Relaxed structures from a DFT study of these cases:
- La on Si's site with added H near the interface of nitrided SiO2 on the polar faces of 4H-SiC
- La on Si's site near the interface of nitrided SiO2 on the polar faces of 4H-SiC

They can include metastable forms and reference structures, such as a clean host or a free molecule. Learned potentials proposed many of the starting structures, and made any amorphous part.

A periodic cell (C83H4LaN13O62Si121), relaxed in HSE06:
284
Lattice="11.0972 0 0 -0.4268 11.089 0 -0.4669 -0.38 26.8402" pbc="T T T"
C 7.976 0.707 0.545
C 2.013 2.065 0.729
C 3.272 7.296 0.699
C 0.19 7.952 0.685
C 10.115 2.946 0.809
C 6.32 6.528 0.76
N 4.988 1.382 0.934
C 1.2 5.065 0.873
N 8.357 8.793 0.898
N 5.388 9.572 0.881
N 10.528 10.976 0.908
N 7.076 3.616 0.978
N 4.176 4.29 0.988
N 9.231 5.833 1.016
N 2.433 10.254 0.955
Si 9.715 1.14 1.316
Si 5.009 7.861 1.3
Si 1.976 8.555 1.341
Si 10.029 9.293 1.302
Si 7.086 10.013 1.262
Si 1.56 0.328 1.37
Si 6.664 1.909 1.35
Si 3.743 2.594 1.376
Si 0.75 3.339 1.435
Si 8.757 4.145 1.435
Si 5.824 4.786 1.443
Si 2.93 5.523 1.436
Si 8.028 7.084 1.412
Si 4.122 10.764 1.375
Si -0.176 6.256 1.47
C 9.664 1.141 3.215
C 6.691 1.862 3.237
C 4.974 7.78 3.21
C 1.974 8.502 3.235
C 10.107 9.243 3.212
C 7.109 10.036 3.186
C 1.56 0.384 3.253
C 3.696 2.597 3.266
C 0.728 3.341 3.297
C 8.81 4.098 3.297
C 5.837 4.838 3.306
C 2.865 5.571 3.3
C -0.137 6.293 3.316
C 7.957 7.064 3.282
C 4.124 10.739 3.258
Si 8.816 10.492 3.839
Si 6.259 0.148 3.878
Si 3.267 0.875 3.895
Si 0.282 1.611 3.882
Si 8.383 2.364 3.879
Si 5.412 3.098 3.894
Si 2.437 3.837 3.914
Si 10.526 4.569 3.916
Si 7.536 5.336 3.922
Si 4.564 6.071 3.914
Si 1.572 6.79 3.91
Si 9.669 7.538 3.897
Si 6.678 8.306 3.865
Si 3.691 9.012 3.87
Si 0.704 9.745 3.873
C 8.811 10.486 5.74
C 6.259 0.147 5.777
C 3.269 0.878 5.785
C 0.278 1.615 5.768
C 8.381 2.368 5.764
C 5.419 3.103 5.776
C 2.43 3.841 5.793
C 10.522 4.579 5.788
C 7.534 5.332 5.801
C 4.559 6.071 5.802
C 1.567 6.791 5.795
C 9.663 7.529 5.774
C 6.672 8.29 5.774
C 3.69 9.01 5.775
C 0.705 9.741 5.766
Si 9.655 1.13 6.35
Si 1.56 0.378 6.398
Si 6.684 1.869 6.409
Si 3.719 2.608 6.391
Si 0.71 3.349 6.386
Si 8.81 4.094 6.397
Si 5.831 4.83 6.42
Si 2.854 5.567 6.421
Si -0.149 6.307 6.403
Si 7.955 7.055 6.411
Si 4.971 7.793 6.425
Si 1.985 8.514 6.413
Si 10.09 9.246 6.368
Si 7.107 10.006 6.402
Si 4.125 10.738 6.406
C 9.63 1.139 8.216
C 3.736 2.612 8.25
C 10.077 9.234 8.242
C 1.541 0.377 8.291
C 6.681 1.872 8.306
C 0.702 3.362 8.25
C 8.806 4.098 8.273
C 5.828 4.829 8.311
C 2.857 5.565 8.306
C -0.156 6.316 8.283
C 7.955 7.047 8.306
C 4.969 7.788 8.322
C 1.98 8.508 8.299
C 7.105 10.002 8.304
C 4.127 10.739 8.293
Si 10.867 -0.115 8.773
Si 2.023 2.139 8.845
Si 10.084 2.854 8.841
Si 7.957 0.641 8.92
Si 4.969 1.373 8.93
Si 7.112 3.601 8.93
Si 1.14 5.102 8.896
Si 9.247 5.814 8.924
Si 6.25 6.553 8.945
Si 0.271 8.033 8.928
Si 8.384 8.767 8.93
Si 2.429 10.223 8.947
Si 4.126 4.326 8.951
Si 3.262 7.288 8.967
Si 5.395 9.509 8.957
H 0.295 10.68 10.451
C 2.131 2.412 10.602
C 10.33 10.865 10.644
C 10.105 2.854 10.7
C 7.99 0.642 10.831
C 4.978 1.372 10.846
C 7.136 3.603 10.829
C 1.135 5.173 10.774
C 9.257 5.811 10.828
C 6.265 6.556 10.844
C 0.264 8.045 10.848
C 8.373 8.744 10.838
C 2.557 10.086 10.771
C 4.187 4.375 10.872
C 3.273 7.252 10.88
C 5.437 9.493 10.871
Si 0.746 3.414 11.161
Si 9.701 1.177 11.413
Si 6.691 1.881 11.444
Si 8.863 4.073 11.424
Si 7.964 7.036 11.443
Si 3.738 2.679 11.45
Si 5.878 4.846 11.481
Si 2.843 5.549 11.495
Si -0.142 6.319 11.481
Si 4.974 7.759 11.502
Si 1.991 8.495 11.489
Si 10.049 9.213 11.475
Si 7.124 10.001 11.467
Si 4.146 10.708 11.475
La 1.658 0.594 11.975
C 0.747 3.237 12.912
C 9.778 1.167 13.331
C 6.689 1.891 13.319
C 8.906 4.057 13.342
C 7.994 7.065 13.313
C 3.649 2.586 13.449
C 5.898 4.837 13.392
C 2.814 5.521 13.429
C -0.139 6.266 13.426
C 4.956 7.735 13.428
C 1.935 8.536 13.415
C 10.135 9.335 13.415
C 7.105 10.024 13.358
C 4.07 10.745 13.439
Si 8.43 2.359 13.906
Si 2.2 3.77 13.914
Si -0.374 4.403 13.871
Si 7.656 5.33 13.924
Si 6.25 0.179 13.978
Si 5.43 3.132 14.01
Si 9.676 7.584 13.98
Si 6.691 8.272 13.979
Si 3.659 8.982 13.976
Si 8.816 10.558 13.95
Si 4.546 5.971 14.056
Si 1.544 6.736 14.099
Si 0.339 1.89 14.212
Si 0.702 9.763 14.321
C 1.533 0.487 14.354
Si 3.322 0.913 14.358
C 0.7 3.481 15.239
O 8.483 2.189 15.546
O 7.93 5.426 15.54
H 6.711 8.27 15.459
O 3.462 8.865 15.601
O 8.636 10.733 15.592
N 6.408 0.438 15.719
O 4.544 5.676 15.695
N 9.505 7.728 15.699
N 5.488 3.152 15.771
O 3.826 1.023 15.894
N 1.607 6.689 15.891
N 0.735 9.262 15.984
Si 8.03 0.76 16.199
H 0.685 3.536 16.323
Si 5.269 1.543 16.405
Si 8.967 6.273 16.443
Si 2.145 8.298 16.364
Si 5.027 4.517 16.742
O 10.311 5.377 16.738
Si 10.458 8.663 16.806
Si 0.582 6.155 17.214
O 6.101 5.2 17.748
O 8.012 0.891 17.777
O 3.924 3.913 17.813
O 8.216 6.751 17.759
O -0.01 7.555 17.815
O 2.644 8.22 17.875
O 9.742 9.603 17.907
O 5.168 1.644 18.021
Si 6.875 6.362 18.549
O 1.144 5.556 18.639
O 5.977 7.698 18.697
O 0.326 0.599 18.794
Si 4.065 2.6 18.77
O 2.637 1.859 18.882
Si 10.03 10.456 19.243
Si 7.658 0.408 19.272
O 2.067 10.312 19.301
O 6.073 10.352 19.3
Si 2.502 8.761 19.375
Si 1.784 0.661 19.505
Si 5.568 8.861 19.743
O 9.041 -0.193 19.812
O 7.436 5.824 19.955
Si 0.683 6.318 20.043
O 3.981 8.783 20.015
O 7.406 1.741 20.141
O 10.143 6.193 20.149
O 1.462 7.763 20.126
O 4.565 2.879 20.269
O -0.363 9.808 20.587
Si 8.799 5.513 20.771
O 8.913 3.887 20.867
O 1.501 0.827 21.107
O 6.273 8.48 21.135
Si 7.904 2.71 21.347
O 1.178 5.603 21.416
Si 5.109 2.643 21.767
Si 0.243 10.701 21.82
O 6.538 3.392 21.908
O 5.413 1.095 22.158
O 8.561 6.117 22.239
O 7.667 10.41 22.18
O 8.627 1.844 22.508
Si 6.644 9.217 22.505
O 10.569 0.139 22.745
O 3.988 3.137 22.799
O 1.269 9.935 22.81
Si 9.007 0.351 23.007
Si 1.277 5.767 23.015
O 5.343 9.833 23.226
Si 5.291 0.247 23.53
Si 7.72 6.602 23.506
O 2.319 6.918 23.455
O 7.334 8.154 23.457
O 1.824 4.371 23.585
O 6.385 5.707 23.686
O -0.111 6.118 23.75
O 3.74 0.212 23.898
Si 3.18 3.673 24.075
Si 2.039 10.369 24.173
O 8.66 0.034 24.574
O 4.566 7.327 24.67
O 6.163 0.866 24.765
O 4.187 4.697 24.812
Si 5.279 5.881 24.838
O 8.626 6.534 24.821
Si 2.972 7.526 24.792
O 2.545 9.056 24.936
O 1.51 0.148 25.134
O 2.649 2.54 25.097
Si 10.114 6.053 25.109
O -0.053 2.175 25.225
O 8.271 2.375 25.358
Si 7.616 0.869 25.511
O 9.972 4.476 25.483
Si 1.419 1.663 25.698
Si 9.731 2.918 25.836
O 2.533 6.718 26.135
O -0.305 7.148 26.133
O 6.099 5.907 26.22
H 0.778 4.688 26.625

A periodic cell (C83H4LaN13O62Si121), relaxed in HSE06:
284
Lattice="11.0972 0 0 -0.4268 11.089 0 -0.4669 -0.38 26.8402" pbc="T T T"
C 7.983 0.705 0.548
C 2.019 2.063 0.731
C 3.278 7.295 0.701
C 0.196 7.95 0.69
C 10.121 2.943 0.814
C 6.327 6.526 0.762
N 4.995 1.381 0.936
C 1.205 5.062 0.878
N 8.364 8.79 0.902
N 5.394 9.57 0.884
N 10.534 10.973 0.912
N 7.083 3.614 0.98
N 4.183 4.288 0.99
N 9.238 5.829 1.019
N 2.439 10.252 0.957
Si 9.721 1.137 1.322
Si 5.015 7.859 1.303
Si 1.981 8.553 1.346
Si 10.036 9.291 1.309
Si 7.093 10.01 1.267
Si 1.566 0.326 1.375
Si 6.671 1.907 1.355
Si 3.749 2.592 1.379
Si 0.755 3.336 1.442
Si 8.763 4.142 1.442
Si 5.831 4.784 1.446
Si 2.935 5.521 1.439
Si 8.036 7.081 1.417
Si 4.128 10.762 1.378
Si -0.171 6.253 1.478
C 9.671 1.138 3.22
C 6.698 1.861 3.241
C 4.979 7.777 3.211
C 1.979 8.5 3.239
C 10.114 9.241 3.218
C 7.116 10.033 3.189
C 1.565 0.382 3.258
C 3.7 2.595 3.268
C 0.733 3.338 3.303
C 8.817 4.094 3.303
C 5.843 4.836 3.308
C 2.87 5.569 3.303
C -0.132 6.291 3.323
C 7.965 7.061 3.286
C 4.129 10.737 3.259
Si 8.824 10.49 3.848
Si 6.265 0.146 3.879
Si 3.272 0.873 3.899
Si 0.288 1.607 3.892
Si 8.392 2.359 3.888
Si 5.415 3.096 3.896
Si 2.441 3.835 3.919
Si 10.531 4.567 3.924
Si 7.543 5.333 3.927
Si 4.568 6.067 3.916
Si 1.577 6.788 3.914
Si 9.676 7.539 3.908
Si 6.685 8.302 3.866
Si 3.696 9.01 3.872
Si 0.71 9.744 3.881
C 8.82 10.483 5.749
C 6.265 0.143 5.774
C 3.274 0.876 5.787
C 0.284 1.61 5.78
C 8.391 2.361 5.774
C 5.42 3.102 5.775
C 2.431 3.838 5.797
C 10.527 4.576 5.797
C 7.54 5.329 5.806
C 4.561 6.066 5.804
C 1.571 6.788 5.8
C 9.671 7.532 5.787
C 6.678 8.284 5.771
C 3.696 9.007 5.774
C 0.713 9.742 5.774
Si 1.567 0.376 6.416
Si 9.666 1.122 6.378
Si 6.687 1.869 6.403
Si 3.72 2.605 6.395
Si 0.712 3.345 6.396
Si 8.816 4.088 6.404
Si 5.836 4.827 6.421
Si 2.855 5.562 6.425
Si -0.144 6.304 6.413
Si 7.963 7.053 6.415
Si 4.977 7.789 6.42
Si 1.99 8.512 6.414
Si 10.1 9.252 6.393
Si 7.114 10 6.397
Si 4.131 10.736 6.403
C 9.65 1.124 8.245
C 1.567 0.376 8.307
C 6.676 1.876 8.291
C 3.732 2.613 8.257
C 0.704 3.355 8.262
C 8.811 4.094 8.282
C 5.833 4.827 8.312
C 2.855 5.559 8.313
C -0.148 6.31 8.296
C 7.962 7.047 8.309
C 4.973 7.781 8.315
C 1.986 8.505 8.296
C 10.097 9.243 8.266
C 7.109 9.989 8.29
C 4.136 10.735 8.287
Si 10.918 -0.116 8.887
Si 7.942 0.631 8.896
Si 4.968 1.371 8.922
Si 2.023 2.136 8.859
Si 10.086 2.845 8.856
Si 7.116 3.597 8.929
Si 4.131 4.324 8.948
Si 1.137 5.087 8.91
Si 9.25 5.81 8.929
Si 6.256 6.552 8.941
Si 0.278 8.032 8.933
Si 8.399 8.773 8.931
Si 5.4 9.502 8.944
Si 2.44 10.217 8.944
Si 3.266 7.286 8.954
C 2.101 2.378 10.63
C 10.084 2.832 10.726
C 10.24 10.908 10.68
C 7.857 0.637 10.78
C 4.944 1.374 10.836
C 7.132 3.602 10.835
C 1.123 5.137 10.803
C 9.257 5.804 10.838
C 6.263 6.551 10.842
C 8.373 8.737 10.837
C 2.591 10.062 10.761
C 4.18 4.359 10.87
C 3.272 7.244 10.864
C 0.267 8.043 10.853
C 5.428 9.475 10.854
Si 0.723 3.37 11.214
Si 9.563 1.107 11.296
Si 6.641 1.885 11.427
Si 3.708 2.656 11.444
Si 8.866 4.066 11.432
Si 7.965 7.035 11.437
Si 10.057 9.264 11.437
Si 7.102 9.986 11.436
Si 5.874 4.843 11.473
Si 2.846 5.549 11.463
Si -0.143 6.317 11.483
Si 4.97 7.754 11.485
Si 1.997 8.486 11.471
Si 4.146 10.706 11.453
La 1.507 0.456 11.822
C 0.779 3.235 13
C 9.502 1.059 13.171
C 6.66 1.896 13.31
C 8.001 7.062 13.311
C 7.06 9.983 13.337
C 3.683 2.625 13.433
C 8.937 4.048 13.374
C 5.916 4.847 13.388
C 2.844 5.586 13.395
C -0.125 6.268 13.44
C 4.95 7.736 13.418
C 1.937 8.555 13.408
C 10.136 9.34 13.407
C 4.094 10.74 13.41
H 10.53 1.255 13.492
Si 8.384 2.356 13.89
Si 2.319 3.88 13.87
Si -0.334 4.42 13.921
Si 7.674 5.332 13.928
Si 8.744 10.483 13.914
Si 6.254 0.173 13.964
Si 5.443 3.15 14.006
Si 4.572 5.989 14.047
Si 9.681 7.592 13.974
Si 6.676 8.252 13.968
Si 3.663 8.992 13.966
Si 1.553 6.769 14.095
C 1.591 0.476 14.326
Si 3.386 0.916 14.267
Si 0.698 9.759 14.312
Si 0.846 2.07 14.46
C 0.957 3.662 15.348
H 6.699 8.253 15.45
O 8.525 2.167 15.524
O 7.931 5.435 15.547
O 3.464 8.897 15.592
O 8.637 10.715 15.557
N 6.422 0.438 15.705
O 4.542 5.673 15.683
N 9.502 7.742 15.694
O 3.847 1.038 15.824
N 5.511 3.16 15.768
N 1.62 6.725 15.885
N 0.73 9.29 15.981
Si 8.046 0.747 16.181
Si 5.278 1.545 16.381
H 1.071 3.766 16.424
Si 8.973 6.286 16.439
Si 2.149 8.333 16.361
Si 5.04 4.523 16.737
O 10.328 5.392 16.709
Si 10.452 8.681 16.798
Si 0.591 6.181 17.203
O 6.107 5.215 17.741
O 8.031 0.881 17.76
O 3.936 3.914 17.806
O 8.233 6.752 17.765
O -0.011 7.574 17.805
O 2.644 8.254 17.871
O 9.737 9.617 17.902
O 5.156 1.629 17.998
Si 6.886 6.37 18.549
O 1.147 5.575 18.627
O 5.991 7.709 18.689
O 0.337 0.602 18.78
Si 4.072 2.596 18.759
O 2.633 1.873 18.869
Si 10.036 10.466 19.24
Si 7.669 0.414 19.261
O 2.084 10.33 19.318
O 6.084 10.359 19.294
Si 2.51 8.777 19.378
Si 1.788 0.674 19.506
Si 5.579 8.868 19.74
O 9.051 -0.176 19.812
O 7.44 5.83 19.955
Si 0.687 6.329 20.04
O 3.992 8.786 20.009
O 7.412 1.754 20.118
O 10.147 6.2 20.142
O 1.468 7.774 20.119
O 4.574 2.863 20.258
O -0.354 9.821 20.581
Si 8.805 5.518 20.769
O 8.92 3.891 20.856
O 1.494 0.849 21.103
O 6.282 8.485 21.131
Si 7.909 2.715 21.335
O 1.183 5.614 21.411
Si 5.116 2.639 21.762
Si 0.248 10.714 21.819
O 6.542 3.396 21.893
O 5.429 1.095 22.156
O 8.57 6.117 22.238
O 7.675 10.41 22.174
O 8.629 1.845 22.494
Si 6.652 9.219 22.503
O 10.572 0.144 22.744
O 3.993 3.134 22.79
O 1.279 9.948 22.801
Si 9.009 0.355 23.004
Si 1.283 5.769 23.013
O 5.353 9.834 23.226
Si 5.302 0.248 23.531
Si 7.729 6.601 23.507
O 2.324 6.919 23.454
O 7.343 8.153 23.451
O 1.832 4.369 23.57
O 6.394 5.707 23.686
O -0.104 6.115 23.751
O 3.749 0.216 23.892
Si 3.186 3.672 24.068
Si 2.047 10.374 24.169
O 8.661 0.037 24.569
O 4.572 7.326 24.665
O 6.17 0.868 24.767
O 4.194 4.696 24.803
Si 5.286 5.88 24.838
O 8.635 6.534 24.82
Si 2.979 7.527 24.792
O 2.553 9.059 24.927
O 1.519 0.15 25.13
O 2.653 2.542 25.092
Si 10.122 6.052 25.113
O -0.048 2.175 25.227
O 8.279 2.374 25.359
Si 7.622 0.87 25.515
O 9.979 4.475 25.485
Si 1.425 1.664 25.7
Si 9.738 2.918 25.841
O 2.54 6.722 26.135
O -0.299 7.147 26.137
O 6.102 5.906 26.22
H 0.78 4.685 26.63

A periodic cell (C83H4LaN13O62Si121, charge -1, net moment 1 μB), relaxed in HSE06:
284
Lattice="11.0972 0 0 -0.4268 11.089 0 -0.4669 -0.38 26.8402" pbc="T T T"
C 7.98 0.705 0.546
C 2.017 2.064 0.728
C 3.275 7.295 0.7
C 0.193 7.949 0.689
C 10.119 2.943 0.812
C 6.323 6.526 0.76
N 4.992 1.381 0.933
C 1.202 5.063 0.876
N 8.361 8.79 0.899
N 5.391 9.57 0.881
N 10.531 10.973 0.909
N 7.08 3.615 0.977
N 4.18 4.289 0.987
N 9.235 5.83 1.015
N 2.436 10.252 0.954
Si 9.719 1.137 1.323
Si 5.011 7.859 1.305
Si 1.978 8.553 1.347
Si 10.033 9.291 1.311
Si 7.09 10.01 1.269
Si 1.563 0.326 1.377
Si 6.668 1.908 1.356
Si 3.747 2.593 1.381
Si 0.753 3.337 1.442
Si 8.76 4.143 1.443
Si 5.828 4.784 1.447
Si 2.932 5.521 1.441
Si 8.033 7.081 1.418
Si 4.124 10.762 1.38
Si -0.174 6.254 1.478
C 9.667 1.138 3.217
C 6.695 1.861 3.239
C 4.975 7.777 3.21
C 1.976 8.5 3.237
C 10.111 9.241 3.216
C 7.113 10.033 3.187
C 1.562 0.383 3.255
C 3.696 2.596 3.265
C 0.73 3.339 3.301
C 8.813 4.094 3.301
C 5.839 4.837 3.306
C 2.866 5.57 3.301
C -0.135 6.292 3.321
C 7.962 7.061 3.284
C 4.125 10.738 3.257
Si 6.261 0.146 3.882
Si 3.269 0.874 3.902
Si 0.284 1.608 3.895
Si 8.389 2.36 3.89
Si 5.411 3.097 3.898
Si 2.437 3.836 3.922
Si 10.528 4.567 3.927
Si 7.539 5.333 3.93
Si 4.564 6.067 3.92
Si 1.574 6.789 3.919
Si 9.673 7.538 3.911
Si 6.682 8.301 3.868
Si 3.693 9.01 3.876
Si 0.707 9.745 3.884
Si 8.821 10.491 3.851
C 8.816 10.483 5.746
C 6.26 0.143 5.772
C 3.27 0.878 5.785
C 0.28 1.612 5.776
C 8.387 2.362 5.771
C 5.415 3.104 5.773
C 2.427 3.84 5.796
C 10.524 4.577 5.795
C 7.537 5.329 5.804
C 4.557 6.066 5.803
C 1.568 6.79 5.801
C 9.668 7.532 5.786
C 6.674 8.283 5.768
C 3.692 9.008 5.773
C 0.709 9.743 5.772
Si 1.563 0.378 6.42
Si 9.663 1.123 6.382
Si 6.682 1.871 6.405
Si 3.714 2.606 6.401
Si 0.708 3.345 6.402
Si 8.813 4.089 6.41
Si 5.832 4.827 6.426
Si 2.85 5.563 6.433
Si -0.146 6.304 6.421
Si 7.96 7.052 6.421
Si 4.973 7.789 6.425
Si 1.986 8.515 6.422
Si 10.097 9.253 6.397
Si 7.109 9.998 6.4
Si 4.126 10.737 6.41
C 9.645 1.125 8.242
C 1.562 0.381 8.302
C 6.67 1.878 8.284
C 3.726 2.614 8.257
C 0.699 3.356 8.26
C 8.808 4.094 8.281
C 5.83 4.828 8.311
C 2.85 5.56 8.316
C -0.15 6.309 8.299
C 7.96 7.047 8.309
C 4.969 7.782 8.313
C 1.982 8.51 8.3
C 10.095 9.243 8.264
C 7.103 9.987 8.284
C 4.128 10.736 8.289
Si 10.917 -0.115 8.893
Si 7.933 0.63 8.89
Si 4.962 1.373 8.928
Si 2.016 2.139 8.873
Si 10.085 2.845 8.865
Si 7.114 3.597 8.934
Si 1.133 5.082 8.925
Si 9.248 5.81 8.936
Si 6.253 6.553 8.946
Si 0.275 8.033 8.942
Si 8.397 8.774 8.936
Si 5.394 9.503 8.948
Si 4.127 4.324 8.956
Si 3.26 7.289 8.962
Si 2.428 10.227 8.962
C 2.096 2.394 10.636
C 10.081 2.828 10.727
C 10.236 10.905 10.675
C 7.839 0.632 10.758
C 4.94 1.378 10.83
C 7.133 3.602 10.834
C 1.12 5.134 10.813
C 9.256 5.803 10.839
C 6.262 6.552 10.841
C 8.371 8.736 10.836
C 2.563 10.089 10.778
C 4.181 4.363 10.866
C 3.265 7.253 10.862
C 0.264 8.042 10.854
C 5.417 9.477 10.851
Si 9.543 1.097 11.283
Si 0.716 3.371 11.264
Si 6.635 1.882 11.425
Si 8.871 4.062 11.445
Si 7.966 7.034 11.441
Si 10.06 9.268 11.443
Si 7.094 9.985 11.434
Si 3.706 2.659 11.453
Si 5.874 4.842 11.474
Si 2.847 5.553 11.473
Si -0.143 6.317 11.494
Si 4.964 7.756 11.488
Si 1.99 8.502 11.482
Si 4.132 10.713 11.462
La 1.465 0.512 11.889
C 0.773 3.202 13.048
C 9.471 1.04 13.127
C 6.658 1.893 13.303
C 8.007 7.059 13.312
C 7.063 9.975 13.332
C 3.694 2.62 13.424
C 8.945 4.046 13.381
C 5.921 4.844 13.384
C 2.857 5.571 13.381
C -0.12 6.268 13.441
C 4.954 7.734 13.416
C 1.94 8.552 13.415
C 10.146 9.341 13.41
C 4.106 10.738 13.41
H 10.469 1.314 13.472
Si 8.39 2.344 13.876
Si 2.311 3.849 13.886
Si -0.3 4.407 13.944
Si 7.68 5.324 13.925
Si 8.749 10.486 13.898
Si 6.256 0.168 13.956
Si 5.44 3.143 13.991
Si 4.569 5.984 14.032
Si 9.694 7.593 13.97
Si 6.679 8.249 13.963
Si 3.667 8.995 13.963
Si 1.568 6.755 14.084
C 1.623 0.483 14.34
Si 3.378 0.916 14.265
Si 0.715 9.79 14.329
Si 0.686 2.035 14.675
C 1.099 3.749 15.351
H 6.702 8.253 15.445
O 8.489 2.168 15.514
O 7.921 5.437 15.549
O 8.635 10.708 15.545
O 3.472 8.893 15.593
N 6.422 0.425 15.702
O 4.551 5.677 15.677
N 9.508 7.735 15.695
O 3.856 1.042 15.825
N 5.516 3.159 15.759
N 1.626 6.724 15.881
N 0.734 9.288 15.996
Si 8.047 0.741 16.163
Si 5.286 1.542 16.367
H 1.248 3.92 16.416
Si 8.973 6.279 16.433
Si 2.152 8.329 16.352
Si 5.04 4.519 16.72
O 10.321 5.38 16.713
Si -0.635 8.665 16.799
Si 0.597 6.16 17.183
O 8.04 0.868 17.749
O 6.101 5.208 17.742
O 3.94 3.912 17.801
O 8.236 6.745 17.765
O -0.005 7.551 17.807
O 2.653 8.248 17.866
O 9.739 9.594 17.912
O 5.168 1.629 17.991
Si 6.885 6.363 18.537
O 1.15 5.562 18.622
Si 4.077 2.591 18.742
O 5.992 7.704 18.688
O 0.335 0.595 18.784
O 2.64 1.864 18.866
Si 7.673 0.409 19.244
Si 10.035 10.457 19.235
O 2.083 10.323 19.322
O 6.086 10.355 19.293
Si 2.512 8.77 19.367
Si 1.79 0.669 19.498
Si 5.578 8.865 19.732
O 9.051 -0.18 19.812
O 7.435 5.828 19.952
Si 0.686 6.328 20.02
O 3.992 8.784 20.01
O 7.413 1.746 20.11
O 10.145 6.198 20.14
O 1.47 7.77 20.116
O 4.572 2.856 20.25
O -0.358 9.816 20.585
Si 8.802 5.515 20.758
O 8.918 3.888 20.85
O 1.496 0.846 21.099
O 6.279 8.483 21.128
Si 7.908 2.709 21.323
O 1.176 5.615 21.402
Si 5.115 2.634 21.749
Si 0.248 10.714 21.812
O 6.541 3.388 21.886
O 5.427 1.09 22.151
O 8.567 6.107 22.233
O 7.681 10.403 22.177
O 8.626 1.842 22.488
Si 6.653 9.214 22.498
O 10.575 0.148 22.744
O 3.996 3.128 22.786
O 1.277 9.949 22.8
Si 9.011 0.355 23
Si 1.279 5.768 23
O 5.357 9.833 23.227
O 7.34 8.146 23.447
Si 5.303 0.246 23.527
Si 7.727 6.595 23.5
O 2.318 6.918 23.45
O 1.833 4.369 23.557
O 6.392 5.701 23.684
O -0.105 6.111 23.748
O 3.751 0.213 23.891
Si 3.184 3.67 24.058
Si 2.047 10.374 24.166
O 8.662 0.039 24.567
O 4.568 7.324 24.654
O 6.171 0.869 24.762
O 4.19 4.694 24.796
Si 5.282 5.878 24.834
O 8.633 6.529 24.814
Si 2.975 7.525 24.787
O 2.551 9.057 24.923
O 1.52 0.151 25.128
O 2.648 2.543 25.084
Si 10.121 6.05 25.11
O -0.05 2.173 25.225
O 8.277 2.375 25.355
Si 7.622 0.869 25.514
O 9.978 4.473 25.481
Si 1.424 1.664 25.699
Si 9.736 2.916 25.841
O 2.54 6.721 26.132
O -0.302 7.147 26.133
O 6.095 5.908 26.217
H 0.779 4.686 26.628
